First-principles data

We ran OFR2 on indium on the titanium site (In_Ti) (next to 9 Pd and 5 Ti) in Ti3Pd5 [P4/mmm, #123] (x_In = 8.33%) and found that its electronic density of states near the Fermi level (within about 0.4 eV) is 0.650 states/eV per atom.

When V2TiMoS8 [Pmm2, #25] is calculated with rVV10, the electronic density of states near the Fermi level (within about 0.4 eV) is 0.513 states/eV per atom, the spin polarization near EF is 21.64 % and the maximum atom-resolved spin moment is 0.783 μB.

We ran r2SCAN meta-GGA on MnHgC4N4Se4 [P1, #1] and found that its unit-cell edge length a is 4.812 Å, its cell length b is 8.461 Å and its c is 8.461 Å.

We ran HSEsol on the (11-20) surface of MgCd2STe2 [P3m1, #156] (d_slab = 6.6 Å) (remark: doubtful: it includes the strain energy of another functional's geometry) and found that its surface energy γ is 0.34 J/m2.

We ran HSE06 hybrid DFT on Se substituting for P (7-fold site) in Sc2Ru12P7 [P-6] (1 in 14) and found that its electronic density of states near the Fermi level (within about 0.4 eV) is 0.279 states/eV per atom.

When Y2BiPS2 [P-4m2, #115] is calculated with r2SCAN meta-GGA, the atomic volume is 22.3 Å3/atom.

When LaPd3RhHg [R3m, #160] is calculated with HSE06 hybrid DFT, the electronic density of states near the Fermi level (within about 0.4 eV) is 0.366 states/eV per atom.

When the (110) surface of HfNb2Mo [P4/mmm, #123] (d_slab = 9.1 Å) is calculated with DFT (PBEsol), the work function is 4.41 eV.

When SrIrO3 [P63mc] is calculated with rVV10, the electronic density of states near the Fermi level (within about 0.4 eV) is 0.468 states/eV per atom.

We ran DFT-LDA on PdPt3Se8 [R-3] and found that its formation energy per atom is -0.27 eV/atom.

When a 2D sheet of NpSe3 [P2_1/m, #11] (2-layer stack) is calculated with r2SCAN+D3(BJ) (remark: doubtful), the work function is 5.32 eV.

When Fe4Co3Ni [Pmmm, #47] is calculated with MEAM (force field), the atomic volume is 11.6 Å3/atom.

When hexagonal ZrO is calculated with optB88-vdW, the electronic density of states near the Fermi level (within about 0.4 eV) is 0.102 states/eV per atom.

We ran HSE06 hybrid DFT on the (111) surface of Sc6In2N [Fm-3m, #225] (d_slab = 5.1 Å) (remark: doubtful: it includes the strain energy of another functional's geometry) and found that its surface energy γ is 1.27 J/m2.

When IrRh2Co4 [C2/m, #12] is calculated with DFT-LDA, the electronic density of states near the Fermi level (within about 0.2 eV) is 1.541 states/eV per atom, the spin polarization near EF is -7.31 % and the maximum atom-resolved spin moment is 1.470 μB.

We ran r2SCAN meta-GGA on Pt substituting for Pd (site 1 of 2) in Hf5Pd3 [P4/mmm] (1 in 12) and found that its electronic density of states near the Fermi level (within about 0.4 eV) is 0.712 states/eV per atom.